| Formula | Space group | System | Functional | Remark | Result |
|---|---|---|---|---|---|
| VMoN2 | R-3m | - | GGA-PBE | doubtful | density of states within about 0.2 eV of the Fermi level 0.831 states/eV per atom; mean Fermi velocity 3.929 10⁵ m/s |
| MgSnO2 | Pmc2_1 | on the lattice of MgZnO2 | GGA-PBE | - | density of states within about 0.2 eV of the Fermi level 0.019 states/eV per atom |
| Fe2Co3Pt3 | P4mm | - | LAK | - | density of states within about 0.2 eV of the Fermi level 0.543 states/eV per atom; spin polarisation near the Fermi level -47.77 %; largest spin moment on one atom 3.389 μB |
| MoP2 | Cmc2_1 | +1.5% shear strain between [100] and [010] | rSCAN | - | density of states within about 0.2 eV of the Fermi level 0.160 states/eV per atom; energy relative to the unstrained cell 1.318 meV/atom; shear stress 1.915 GPa |
| WC-type NbN | - | -1.2% biaxial strain in the (10-10) plane | GGA-PBE | - | density of states within about 0.2 eV of the Fermi level 0.120 states/eV per atom |
| Pd4Ni2Si3 | Amm2 | - | r2SCAN+rVV10 | - | density of states within about 0.2 eV of the Fermi level 0.219 states/eV per atom |
| CoCu | P3m1 | on the lattice of CoAl | revTPSS | - | density of states within about 0.2 eV of the Fermi level 0.640 states/eV per atom; mean Fermi velocity 4.104 10⁵ m/s; spin polarisation near the Fermi level -50.33 %; largest spin moment on one atom 1.773 μB |
| In2NP | R3m | - | GGA-PBEsol | - | density of states within about 0.2 eV of the Fermi level 0.130 states/eV per atom |
| NbMoSe4 | Cm | - | r2SCAN+rVV10+SOC | - | density of states within about 0.2 eV of the Fermi level 0.512 states/eV per atom |
| WRuO4 | Cmmm | -2.25% biaxial strain in the (100) plane, other dimensions held | GGA-PBE | - | density of states within about 0.2 eV of the Fermi level 0.462 states/eV per atom; energy relative to the unstrained cell 24.44 meV/atom; mean in-plane stress, positive in tension -16.17 GPa |
| ordered Sn0.5Ge0.5Se2 | P-3m1 | +2.4% uniaxial strain along [0001] | rev-vdW-DF2 | - | density of states within about 0.2 eV of the Fermi level 0.311 states/eV per atom; energy relative to the unstrained cell 0.744 meV/atom; uniaxial stress, positive in tension 0.391 GPa |
| ZrTi2VSi4 | Pmmm | at 12 GPa | revPBE | - | density of states within about 0.2 eV of the Fermi level 0.575 states/eV per atom |